Calculated properties

Si–C bond breaking by HF molecules in aqueous solution for SiF₃–CH₂Cl, a cluster model of an unexposed or plasma-treated low-k dielectric film (explicit solvation by 3 further H2O, 1 mol dm⁻³ etchant, by an associative mechanism) was studied in ωB97M-V/SMD//B3LYP-D4 (remark: this method missed its lab check), where its Gibbs energy barrier at 25 °C (largest rise from the reactants or any minimum reached first) equals 124.6 kJ/mol, its log10 of the Eyring rate per bond in s⁻¹ (25 °C, 1 mol/L of etchant) equals -9.0 and its log10 of the second-order Eyring rate constant per bond in L mol⁻¹ s⁻¹ (25 °C, dilute limit) equals -9.0.

Within LAK on r2SCAN geometries, an In atom (bonded to 6 O; 2.76 Å from the defect) at interstitial H (charge -1; as H on metal; nearest metals In at 1.7 Å, In at 2.2 Å, In at 2.6 Å, In at 2.8 Å and In at 2.9 Å) in amorphous In₂O₃ (a-In₂O₃) (remark: such values missed their lab check, which had only other elements; a learned potential made the glass; usually not the lowest form at this charge) is found to have a quadrupole coupling C_Q of ¹¹⁵In of 143 MHz.

A Ga atom (bonded to 4 O at 1.84 to 1.93 Å) in a-InGaZnO (In:Ga:Zn = 2:1:2) (defect-free, melt-quenched sample 5) was studied in HSE06 on r2SCAN geometries (remark: such values missed their lab check; a learned potential made the glass), where its quadrupole coupling C_Q of ⁷¹Ga equals 17.9 MHz.

B3-type ZnS with Mg at 41.7% cation-site occupancy (fully relaxed, single Zn₂₈Mg₂₀S₄₈ SQS) was studied in r2SCAN (remark: the same calculation in HSE06 missed its lab check), where its calculated band gap (counting any defect levels) equals 3.19 eV.

An ordered monolayer of the carboxylic acid C7HF5O2 (R-COOH → RCOO* + ½ H2, R = pentafluorophenyl) on bare RuAl(110) surface (molecular coverage 3.99 nm⁻², 2 per periodic cell) was studied in optB88-vdW on rev-vdW-DF2 geometries (remark: not checked against measurements; r2SCAN+rVV10's magnetism here may be an artefact), where its reaction energy per molecule (from the uncoated surface and the gas, negative if favourable) equals -2.12 eV.

Within HSE06-D3(BJ)//r2SCAN+rVV10 with a ωB97M-V cluster correction, the etch step (*C)2(*CF)CF + HF(g) → (*C)(*CF)CF2 + *CH (HF breaking the C-C back bond) on diamond(100)(2×1) with a single F on every dimer atom (simulation box with 1.01 nm² in-plane area) (remark: r2SCAN+rVV10 missed its lab check on barriers) is found to have an activation barrier (from the adsorbed state) of 7.44 eV, a transition-state energy (relative to the separated reactants) of 7.38 eV, a reverse barrier of 2.47 eV and an overall barrier (largest rise from any state to a later one) of 7.44 eV.

Within PBEsol ΔSCF on r2SCAN+rVV10 geometries, a Cl atom (in Cl4Si2; bonded to Si; one of 2 alike) of reacted Si2Cl6 (split into Cl4Si2 (on Ga and N) and 2 × Cl (on Ga)) on bare GaN(101̄0) surface (coverage 1.01 × 10¹⁴ cm⁻²) (remark: its lab check passed, but had no case like this; other products may be lower) is found to have a core-level Cl 2p3/2 binding energy (from the vacuum level of the adsorbate-free surface, calibrated to one measured line) of 205.01 eV.

the aqueous cleavage of the Si-O bond of Si(OH)3-OC2H5 (a cluster model of deposited SiO2) by HF with H3O⁺ (microsolvated by 3 additional H2O, c(preassociated etchant) = 1 mol/L, associative path) was studied in LC-ωPBE-D3(BJ)/SMD//B3LYP-D4 (remark: this method missed its lab check), where its Gibbs energy of the reactant complex relative to the separated reactants (25 °C) equals 24.9 kJ/mol, its Gibbs energy of the first transition state relative to the separated reactants (Si-F forms and 3 H transfers, 25 °C) equals 64.7 kJ/mol, its Gibbs energy of the intermediate relative to the separated reactants (adduct, 25 °C) equals 14.6 kJ/mol, its Gibbs energy of the second transition state relative to the separated reactants (Si-O breaks, 25 °C) equals 22.5 kJ/mol and its Gibbs energy of the product complex relative to the separated reactants (25 °C) equals 0.7 kJ/mol.

Within r2SCAN, Se-substituted zinc blende Zn₀.₆₇Mg₀.₃₃O (8.33% of anion sites) (fully relaxed, single Zn₃₂Mg₁₆O₄₄Se₄ SQS) (remark: not checked against measurements) is found to have a lattice constant a of 4.640 Å.

Within r2SCAN+rVV10, a cluster of 3 In atoms on a 4H-SiC(0001) surface whose top-layer Si atoms are each terminated by a single H (before reaction with the surface) (remark: this method missed its lab check) is found to have an energy of the heaped or upright form less the flat-lying form of 0.01 eV.

Within r2SCAN molecular dynamics, one impact of a neutral 35 eV Ar atom on Mo(110)(2×1)-O at half-monolayer coverage, threefold-hollow sites (incident along the normal, on a line that passes 0.97 Å from Mo 0.1 Å below the top and 1.70 Å from Mo at the top, slab at 0 K, depths below the host's highest atom, negative above it) (remark: one trajectory, not a mean) is found to have a gain in potential energy (at 1 fs) of -0.04 eV, a gain in potential energy (at 6 fs) of -0.02 eV, a gain in potential energy (at 11 fs) of 0.24 eV, a gain in potential energy (at 16 fs) of 1.49 eV, a gain in potential energy (at 21.1 fs) of 7.99 eV and a gain in potential energy (at 25.4 fs) of 18.83 eV.

The reaction Ge-Se + NH3 → Ge-NH2 + H-Se of one molecule with one Ge-Se bond in non-crystalline GeSe₂ (at one 2.4 Å bond picked for a low product, with the attacked Ge bonded to 4 Se, and the leaving Se to 1 Se and 1 Ge at an angle of 108° to the bond) was studied in PBE0-D3(BJ) on r2SCAN+rVV10 geometries (remark: barely checked against measurements; a learned potential made the glass; probably about 0.2 eV too low, to judge by coupled cluster on molecules; the highest of 2 saddles; a higher saddle may lie on the way), where its transition-state energy (relative to the free gas and the empty glass) equals 0.65 eV and its activation barrier (from the molecule's lowest state beside the bond) equals 0.21 eV.

Within r2SCAN, an O atom (bonded to 3 Ga; 1.79 Å from the defect) at an O vacancy (charge 0; the missing O was bonded to 3 Ga; nearest metals Ga at 1.4 Å, Ga at 1.7 Å, Ga at 2.0 Å, Ga at 3.3 Å and Ga at 3.7 Å) in a-InGaZnO (In:Ga:Zn = 1:4:1) (remark: not checked against measurements; a learned potential made the glass; includes a lasting rearrangement of the glass; with the core hole its sign may differ) is found to have an initial-state O 1s binding-energy shift (relative to its element's mean in the defect-free film) of 0.27 eV and an initial-state O 1s binding-energy shift (relative to the same atom without the defect) of 0.51 eV.

the aqueous reaction Br2 + Si2H6 → SiH3Br + SiH3Br (undissociated molecules at 1 mol/L in pure water, no explicit solvent) was studied in DLPNO-CCSD(T)/CBS//B3LYP-D4 plus ωB97M-V/SMD solvation (remark: checked against only a few measurements), where its Gibbs energy of reaction at 25 °C equals -272.3 kJ/mol.

Within ωB97M-V/SMD//B3LYP-D4, the aqueous cleavage of the Si-C bond of SiF3-C2H5 (a cluster model of a low-k film, as made or after a plasma) by HF2⁻ (3 further explicit waters, etchant at 1 mol/L, associative path) (remark: this method missed its lab check) is found to have a Gibbs energy barrier at 25 °C (largest rise from the reactants or any minimum reached first) of 110.0 kJ/mol, a log10 of the Eyring rate per bond in s⁻¹ (25 °C, 1 mol/L of etchant) of -6.5 and a log10 of the second-order Eyring rate constant per bond in L mol⁻¹ s⁻¹ (25 °C, dilute limit) of -6.5.

the splitting of adsorbed SiH₂N(C(CH₃)(NCH₃))(CH₃) into surface-bound SiH₂ and N,N'-dimethylacetamidinate fragments on the CoSi₂(110) face terminated by both cobalt and silicon (Me-amd: N,N'-dimethylacetamidinate) was studied in optB88-vdW//rev-vdW-DF2 (remark: the same calculation in rev-vdW-DF2 missed its lab check), where its activation barrier from the adsorbed reactant equals 0.44 eV.

The etch step (*O)3Si(OCH3) + HF(g) + HF(g) → (*O)2SiF(OCH3) + *OH + HF(g) (HF breaking the Si-O back bond, with a second HF as the proton's relay) on α-cristobalite SiO₂(101) with 4.9 OCH₃ per 100 Å² (simulation box with 1.63 nm² in-plane area) was studied in HSE06-D3(BJ)//r2SCAN+rVV10 (remark: not checked against measurements; a better way to the gas may need less), where its desorption energy of the gaseous product equals 0.36 eV.

An O atom (of a hydroxyl; neighbours Zn at 1.88 Å (which has 4 O), Zn at 1.90 Å (3 O); H at 0.973 Å; 0.97 Å from the defect) at interstitial H (charge -1; as a hydroxyl; nearest metals Zn at 2.4 Å, Zn at 2.4 Å, Ga at 2.5 Å, Zn at 2.9 Å and Zn at 3.1 Å) in gallium zinc oxide (amorphous, 1 Ga per 2 Zn) was studied in r2SCAN (remark: not checked against measurements; a learned potential made the glass; metals trap two of the electrons, and in HSE06 such forms are almost never as stable as charge +1; includes a lasting rearrangement of the glass; without the cell's charged background, about 0.2 eV higher per unit of positive charge; with the core hole its sign may differ), where its initial-state O 1s binding-energy shift (relative to its element's mean in the defect-free film) equals -0.02 eV and its initial-state O 1s binding-energy shift (relative to the same atom without the defect) equals 0.08 eV.

Titanium-site vanadium in antiferrodistortive SrTiO₃ (charge -1, spin 1, about C1 symmetry, nucleus: O with 1 Ti at 1.93 Å, 1 V at 1.96 Å and 4 Sr at 2.68 to 2.81 Å, 1.96 Å from the atom with the most spin) was studied in HSE06 (remark: some of the distortion may be the host's own), where its principal ¹⁷O hyperfine value (smallest in size) equals 0.00 MHz, its principal ¹⁷O hyperfine value (middle in size) equals 4.30 MHz, its principal ¹⁷O hyperfine value (largest in size) equals 6.00 MHz and its core-polarization part of the isotropic ¹⁷O hyperfine coupling equals -0.41 MHz.

The reaction O-H* + SiH3(NiPr2) → O-SiH3* + HNiPr2 (first ligand exchange) on hydroxylated monoclinic HfO2(001), with 7.6 bridging OH per nm² (1.06 nm² cell) was studied in r2SCAN+rVV10 (remark: not checked against measurements; other bonds change too), where its reaction energy (from the separated reactants to the separated products) equals -0.85 eV, its reaction energy (from the separated reactants to the adsorbed products, before desorption) equals -1.63 eV and its desorption energy of the gaseous product equals 0.78 eV.

Mo_Al at the Σ3 (111)[11̄0] STGB in CsCl-type RhAl (0.61 nm² per solute atom) was studied in PBEsol (remark: not checked against measurements), where its segregation energy from a substitutional site in bulk RhAl (negative if bound) (most stable site) equals -0.33 eV.

Magnesium-site gallium neighboring an oxygen vacancy defect in periclase (MgO) (global-minimum configuration found for each charge state) was studied in HSE06 (remark: not checked against measurements), where its transition level above valence band (0/-1) equals 5.86 eV, its pressure coefficient of the transition level's height above the valence band (0/-1) equals 47 meV/GPa and its pressure coefficient of the transition level's depth below the conduction band (0/-1) equals 18 meV/GPa.

the gas-phase ion-pair formation e⁻ + Zr(vinyl)(NMe2)3 → Zr(vinyl)(NMe2)2⁺ + NMe2⁻ + e⁻ was studied in B2GP-PLYP-D3(BJ)//ωB97X-D3(BJ) (remark: not checked against measurements), where its thermochemical threshold energy at 0 K equals 8.71 eV.

AlI₃(ads) on Al₃Sc(111) (Al/Sc-terminated, precovered with Cp at 3.0 × 10¹⁴ cm⁻²) (slab area 2.03 × 10⁻¹⁴ cm² per cell) was studied in r2SCAN+rVV10//rev-vdW-DF2 (remark: the same calculation in rev-vdW-DF2 missed its lab check on clean surfaces; an adsorbed state may be short-lived; may include a further rebuilding of the surface), where its adsorption energy (negative if bound) equals -1.16 eV.